amorphous Ga2O3 with one O atom replaced by N, 0 charge state, N coordinated to three Ga atoms at 1.87, 1.88 and 1.99 Å by r2SCAN (remark: a learned potential made the glass) => Bader effective charge of that N -1.18 e
N on O's site in amorphous In-Ga-Zn oxide (In:Ga:Zn = 3:1:2), charge 0, with N bonded to Zn at 1.93 Å, Zn at 2.10 Å, In at 2.22 Å, In at 2.47 Å by r2SCAN (remark: a learned potential made the glass) => Bader effective charge of that N -1.16 e